Calculated properties

r²SCAN predicts that niobium substituting for tin next to a vacant tin site in tetragonal rutile tin(IV) oxide (lowest-energy configuration for each charge state) (remark: not checked against measurements) has a V_rel (q = -3, E_F = VBM) of 7.7 Å³, a trace of the relaxation volume tensor for q = -3, E_F at the CBM of -18.0 Å³, a strain derivative of the defect formation energy, dE_f/dε, for biaxial tension in the (001) plane, q = -3, E_F at the VBM of -188 meV/% and a formation energy change per unit tensile strain under [100] uniaxial stress, q = -3, E_F at the valence band maximum of -38 meV/%. r2SCAN+rVV10//rev-vdW-DF2 predicts that SiH2F2* → SiHF2* + H* on Si/Ti-terminated Ti5Si3(0001) (remark: not checked against measurements; run without spin, with rev-vdW-DF2's change with spin added; the program warned about an electronic state) has a ΔE_rxn (species adsorbed separately) of -0.87 eV. ωB97M-V//ωB97X-D3(BJ) predicts that gaseous MnCp(CO)(N2) (name: carbonyl(cyclopentadienyl)(dinitrogen)manganese) (remark: not checked against measurements; a ground state's spin is unsure; spin-contaminated) has a vertical first electron affinity of 0.47 eV and an adiabatic electron affinity EA_ad of 0.71 eV. r²SCAN gives tin interstitial in amorphous W39Si23N38 (relaxed from the largest voids, site-averaged) (remark: not checked against measurements; a learned potential made the glass; an estimate, as the glass settled further at some sites; the glass settled further at some sites) a solution energy referenced to bulk Sn of 1.03 eV. r²SCAN gives cleavage through a sheet of Pt on Ir sites in the (111) plane of Ir (space group Fm-3m) (3.91 Pt per nm² or 1 per 4 primitive cells of the plane, neutral cell, cut between atomic planes 2.22 Å apart, with Pt on the relaxed surface after cleaving) a vacuum work function (of the face with Pt) of 5.5 eV. r²SCAN gives the C-for-O substitution in the near-interface region of an a-Al2O3/bixbyite In2O3(001) stack (within non-crystalline Al2O3, 0.4 Å from interface no. 1) (remark: one site in one model; one charge is only metastable; includes a wider rearrangement of the stack; the same calculation in HSE06 missed its lab check) a +4/+3 thermodynamic transition level with respect to the VBM of bixbyite In2O3 of 2.42 eV, a +4/-2 thermodynamic transition level with respect to the VBM of bixbyite In2O3 of 2.04 eV, a +3/+2 thermodynamic transition level with respect to the VBM of bixbyite In2O3 of 1.97 eV, a +2/+1 thermodynamic transition level with respect to the VBM of bixbyite In2O3 of 1.92 eV and a +1/0 thermodynamic transition level with respect to the VBM of bixbyite In2O3 of 2.64 eV. LAK ΔSCF on r2SCAN geometries gives a Zn atom (neighbours O at 1.94 and 2.13 Å; H at 1.70 Å; nearest metal Zn at 2.43 Å; 1.61 Å from the defect) at an O vacancy with one H 2.4 Å away (charge -1; as H on metal; the missing O was bonded to 4 Zn; the metals nearest to the vacant site are Zn at 1.6 Å, Zn at 1.6 Å, Zn at 1.8 Å, Zn at 2.3 Å and Zn at 3.2 Å) in amorphous GaZnO_x (Ga/Zn = 1/5) (remark: not checked against measurements; a learned potential made the glass; the structure isn't a minimum in HSE06; it may ionize in a larger cell; metals trap two of the electrons, and in HSE06 such forms are almost never as stable as charge +1; without the cell's charged background, about 0.2 eV higher per unit of positive charge) a Zn 2p XPS binding energy shift vs. the mean over Zn atoms in the defect-free film of -0.15 eV. HSE predicts that magnesium substituting for silicon next to sulfur substituting for oxygen in alpha-quartz silicon(IV) oxide (charge -1, spin 1/2, about C1 symmetry, nucleus: O with 2 Si at 1.61 Å, 3.08 Å from the atom with the most spin) has a ¹⁷O isotropic hyperfine coupling constant of -2.44 MHz, a ¹⁷O anisotropic HFCC A_aniso (A∥ = A_iso + 2A_aniso) of -1.69 MHz, a ¹⁷O quadrupole coupling constant of -5.12 MHz, a η of 0.17, an integrated spin magnetization in the atom's Voronoi volume of 0.010 electrons and an atomic p spin population ρ_p (PAW sphere) of 0.007 electrons. r2SCAN+rVV10 gives the band of the rock of CH2 bonded to C and three Ru (one mode per cell) at the reacting site after the step ZnEt2 → ZnEt* + Et* on bare ruthenium (0001) substrate (simulation cell of 1.0 nm²) (remark: not checked against measurements; the product may have lower forms) an absolute IR intensity A per cell (E-field perpendicular to the surface) of 0.0 km/mol. r2SCAN ΔSCF predicts that a Ga atom (with a share of the trapped electrons; neighbours O at 1.86, 1.88 and 2.05 Å; nearest metal Zn at 2.41 Å; 2.38 Å from the defect) at an O vacancy holding one H (charge -1; as H on metal; the missing O was bonded to 2 Ga and 2 Zn; nearest metals Zn at 1.3 Å, Ga at 1.9 Å, Ga at 2.4 Å, Zn at 2.5 Å and Zn at 2.9 Å) in amorphous In-Ga-Zn oxide (In:Ga:Zn = 1:1:4) (remark: not checked against measurements; a learned potential made the glass; metals trap two of the electrons, and in HSE06 such forms are almost never as stable as charge +1; without the cell's charged background, about 0.2 eV higher per unit of positive charge) has a Ga 2p XPS binding energy shift vs. the mean over Ga atoms in the defect-free film of -0.43 eV. r²SCAN gives B on Se's site in zinc-blende ZnSe (space group F-43m) (charge -1, 2 unpaired electrons) an on-site force constant of B along the softest direction of 6.1 eV/Å², an intermediate principal value of the onsite force-constant tensor Φ_ii of the boron atom of 6.1 eV/Å² and an on-site force constant of B along the stiffest direction of 13.3 eV/Å². HSE06 on r2SCAN geometries gives an O atom (bonded to 1 In and 2 Ga; 2.89 Å from the defect) at an O vacancy (charge 0; the missing O was bonded to 3 Ga; nearest metals Ga at 1.4 Å, Ga at 1.6 Å, Ga at 2.8 Å, Ga at 3.2 Å and Ga at 3.4 Å) in amorphous InGaO_x (In/Ga = 1/5) (remark: such values missed their lab check; a learned potential made the glass; the sign means little, as η is near 1) a ¹⁷O quadrupolar coupling constant C_Q of 4.88 MHz. r2SCAN with HSE06 band edges + a polaron self-interaction correction gives K on Si's site in HfSiO4 (space group I41/amd) (remark: a charge may not be stable; the host's gap may be too narrow; the carriers probably lie mostly on the host's atoms) a (2-/3-) charge transition level above the VBM of 3.46 eV and a (2-/3-) charge transition level below the CBM of 3.78 eV. HSE predicts that an O vacancy near the interface of Al2SiO5 on GaN(0001) (0.8 Å into the amorphous Al2SiO5 from interface 1, the Ga face, (0001), of GaN against Al2SiO5, at a site bonded to 2 Al + 1 Ga) (remark: one site in one model; shallow levels aren't counted; a lower structure may be missing) has an equilibrium charge state with E_F = E_VBM of GaN of 2 e and an equilibrium charge state with E_F at the conduction band edge of GaN of 0.00 e. r²SCAN gives antisite silicon on the carbon sublattice next to fluorine in an interstitial position in 4H-carborundum (4H host, defect of charge +1 at the C site having 4 Si atoms 1.89 Å away) (remark: such values missed their lab check) an initial-state C 1s BE shift vs. the perfect crystal (avg. of 2 atoms, 2.9 Å from defect center) of 0.47 eV, an initial-state C 1s BE shift vs. the perfect crystal (avg. of 2 atoms, 3.0 Å from defect center) of 0.19 eV, an initial-state C 1s core-level binding energy shift relative to the pristine crystal for an atom 3.1 Å from the defect center of 0.64 eV, an initial-state C 1s BE shift vs. the perfect crystal (avg. of 2 atoms, 3.5 Å from defect center) of 0.57 eV and an initial-state C 1s core-level binding energy shift relative to the pristine crystal for an atom 4.7 Å from the defect center of 0.88 eV. optB88-vdW//rev-vdW-DF2 predicts that atomic H adsorbed on Al/Ir-terminated IrAl(110) precovered with 5.9 Al(CH3) per nm² (A = 1.02 nm²) (remark: the same calculation in rev-vdW-DF2 missed its lab check on clean surfaces) has a formation energy E_f with respect to gaseous H2 of -0.12 eV and a ΔΔE_ads vs. clean surface (positive = weaker binding) of 0.46 eV. r2SCAN ΔSCF predicts that an In atom (with a share of the trapped electrons; neighbours O at 2.19, 2.19, 2.37 and 2.38 Å; nearest metal Ga at 2.64 Å; 4.89 Å from the defect) at an O vacancy holding one H (charge -1; as H on metal; the missing O was bonded to 1 In, 1 Ga and 1 Zn; nearest metals Zn at 1.7 Å, In at 2.0 Å, Ga at 2.6 Å, Ga at 3.4 Å and Ga at 3.6 Å) in a-InGaZnO4 cooled at a rate of 3 × 10¹² K/s (remark: not checked against measurements; a learned potential made the glass; metals trap two of the electrons, and in HSE06 such forms are almost never as stable as charge +1; without the cell's charged background, about 0.2 eV higher per unit of positive charge) has an In 3d XPS binding energy shift vs. the mean over In atoms in the defect-free film of -0.25 eV. rev-vdW-DF2 predicts that Ta_2 on clean β-Si3N4(0001) (not reacted with the substrate) (remark: the same calculation in r2SCAN+rVV10 missed its lab check; an atom lies within the surface; the surface is metastable, as it has a lower form; the flat form isn't level) has an E(heaped or upright) − E(flat-lying) of 0.19 eV. HSE gives O on N's site next to a vacancy of N in wurtzite GaN (space group P63mc) (charge +1, spin 1/2, about Cs symmetry, nucleus: N with 4 Ga at 1.93 to 1.97 Å, 3.61 Å from the atom with the most spin, mean of 2 alike) an atomic p spin population ρ_p (PAW sphere) of 0.013 electrons. transition-state theory on r2SCAN+rVV10 gives the reaction Si-O + H2S → Si-SH + H-O of one molecule with one Si-O bond in organosilicate glass (SiCOH) with CH3/Si = 1/3 (Si30C10O55H30 model) (for cleavage of one 1.63 Å bond selected for a low transition-state energy, where the attacked Si has 4 O neighbors and the departing O has 2 Si neighbors, with an Si–O–Si angle of 126°) (remark: not checked against measurements; the glass is a bond-switching model; no tunnelling or back reaction) a log10(A/s⁻¹) at 900 °C (ZPE term included in A) of 11.0. r2SCAN ΔSCF on HSE06 geometries predicts that an N atom (bonded to 4 Ga at 1.91 to 1.99 Å; 2.3 Å from the defect's centre; 3.6 Å into the GaN from the interface at the N face (000-1) of GaN) at interstitial H (charge -1; 2.3 Å into the GaN from the interface at the N face (000-1) of GaN) in a stack of pseudomorphic Al0.25Ga0.75N on GaN(0001) (remark: atoms' shifts narrowly missed their lab check; one small model of the interface; the alloy is an ordered stand-in) has an E_B(N 1s, with defect) − E_B(N 1s, same atom without defect) of -0.59 eV. HSE06 on r2SCAN geometries gives an O atom (bonded to 3 In and 1 Ga; 3.02 Å from the defect) at interstitial H (charge +1; as a hydroxyl; nearest metals In at 2.6 Å, Ga at 2.7 Å, In at 2.7 Å, In at 3.3 Å and In at 3.4 Å) in amorphous In-Ga-Zn oxide (In:Ga:Zn = 10:1:1) (remark: such values missed their lab check; a learned potential made the glass; includes a lasting rearrangement of the glass) a ¹⁷O quadrupolar coupling constant C_Q of -3.37 MHz. PBEsol on HSE06 geometries gives La on Zr's site next to N on O's site in ZrSiO4 (space group I41/amd) (charge +1, spin 1/2, about C1 symmetry, nucleus: Zr with 7 O at 2.04 to 2.50 Å and 1 N at 2.26 Å, 2.26 Å from the atom with the most spin) (remark: a lower, rearranged state exists; the isotropic part is numerically unsure by about 3 MHz; the isotropic part lacks core polarization) a ⁹¹Zr Fermi contact term A_iso of 8.06 MHz. HSE predicts that Si on B's site in h-BN (space group P63/mmc) (net spin 0 μB at charge +1 and 1 μB at charge 0) has a generalised configuration coordinate offset ΔQ between the +1 and 0 charge states of 5.59 amu^½ Å and a maximum atomic displacement between charge states +1 and 0 of 0.82 Å. HSE06 on r2SCAN geometries gives a Zn atom (bonded to 4 O; 2.27 Å from the defect) at interstitial H (charge -1; as a hydroxyl; nearest metals Zn at 2.3 Å, Zn at 2.4 Å, Zn at 2.5 Å, In at 2.9 Å and Zn at 2.9 Å) in a-InGaZnO (In:Ga:Zn = 5:1:6) (remark: such values missed their lab check; a learned potential made the glass; it may ionize in a larger cell; metals trap two of the electrons, and in HSE06 such forms are almost never as stable as charge +1; includes a lasting rearrangement of the glass) a nuclear quadrupole coupling constant C_Q of ⁶⁷Zn of 8.3 MHz. LAK on r2SCAN geometries gives an In atom (with a share of the trapped electrons; neighbours O at 2.14, 2.17, 2.20, 2.27 and 2.49 Å; nearest metal Ga at 2.68 Å; 2.75 Å from the defect) at interstitial H (charge -1; as a hydroxyl; nearest metals Ga at 2.5 Å, In at 2.7 Å, In at 2.8 Å, In at 3.2 Å and Ga at 3.2 Å) in a-InGaZnO (In:Ga:Zn = 1:4:1) (remark: such values missed their lab check, which had only other elements; a learned potential made the glass; metals trap two of the electrons, and in HSE06 such forms are almost never as stable as charge +1) a ¹¹⁵In C_Q of 133 MHz and a quadrupole asymmetry parameter η of 0.71. rev-vdW-DF2 predicts that AlH3(N(CH3)3) adsorbed on Rh(111) precovered with 1.9 acac per nm² (1.57 nm² cell, acac: acetylacetonate) (remark: this method missed its lab check on clean surfaces; it may split as it lands; the clean surface's cell may differ in width) has a ΔΔE_ads vs. clean surface (positive = weaker binding) of 0.35 eV. r2SCAN-D4 on a saddle from the learned potential OrbMol-v2 gives the gas-phase ligand exchange Ni(Me-amd)2 + BH3 → NiH(Me-amd) + BH2N(C(CH3)(NCH3))(CH3) (Me-amd: N,N'-dimethylacetamidinate) (remark: not checked against measurements; DFT didn't confirm this saddle) an electronic energy of the transition state for step 2 of 2 with respect to the separated reactants, triplet pathway of -56.7 kJ mol⁻¹. ωB97M-V/SMD//B3LYP-D4 gives Si-O bond breaking by H2PO4⁻ (aqueous, SiO_xN_y cluster model Si(NH2)(OH)2-OSiH3) (3 additional explicit waters, etchant concentration 1 mol/L, associative mechanism, alternative to the lowest-energy path located) (remark: this method missed its lab check) an overall free-energy barrier ΔG‡ (25 °C, largest climb from the reactants or any earlier minimum) of 83.7 kJ mol⁻¹. r²SCAN predicts that a Zn atom (bonded to 4 O; 4.00 Å from the defect) at an O vacancy holding one H (charge -1; as H on metal; the missing O was bonded to 1 In, 1 Ga and 2 Zn; nearest metals Ga at 2.0 Å, Zn at 2.1 Å, Zn at 2.1 Å, In at 2.5 Å and Ga at 3.3 Å) in a-InGaZnO (In:Ga:Zn = 3:1:2) (remark: such values missed their lab check; a learned potential made the glass; it may ionize in a larger cell; metals trap two of the electrons, and in HSE06 such forms are almost never as stable as charge +1) has a nuclear quadrupole coupling constant C_Q of ⁶⁷Zn of 21.8 MHz and a quadrupole asymmetry parameter η of 0.52. r2SCAN on HSE06 geometries gives Os on Hf's site in monoclinic HfO2 (space group P21/c) (charge -3, spin 1/2, about C1 symmetry, nucleus: O with 1 Os at 2.01 Å and 3 Hf at 2.07 to 2.22 Å, 2.01 Å from the atom with the most spin) (remark: this charge is never the stable one; in a test radical the isotropic part was over 25% off the all-electron value) a ¹⁷O isotropic hyperfine coupling constant of -6.46 MHz and a ¹⁷O anisotropic HFCC A_aniso (A∥ = A_iso + 2A_aniso) of -7.41 MHz. PBEsol on HSE06 geometries gives Li on Ga's site in beta-Ga2O3 (space group C2/m) (charge 0, spin 1, on the Ga site with 4 O at a mean 1.84 Å, about C1 symmetry, nucleus: O with 3 Ga at 1.85 to 1.93 Å, 2.72 Å from the atom with the most spin) a ¹⁷O isotropic hyperfine coupling constant of -2.52 MHz, a ¹⁷O anisotropic HFCC A_aniso (A∥ = A_iso + 2A_aniso) of -5.87 MHz, a ¹⁷O quadrupole coupling constant of 5.33 MHz and an integrated spin magnetization in the atom's Voronoi volume of 0.078 electrons.